DFT results

In0.125Ga0.875Sb/In0.1875Al0.8125Sb on InAs0.5625Sb0.4375(001); HSE06 with spin–orbit coupling; CBM of In0.1875Al0.8125Sb relative to In0.125Ga0.875Sb: 0.800 eV; VBM of In0.125Ga0.875Sb relative to In0.1875Al0.8125Sb: 0.433 eV; theoretical Eg(In0.125Ga0.875Sb): 0.166 eV; theoretical Eg(In0.1875Al0.8125Sb): 1.400 eV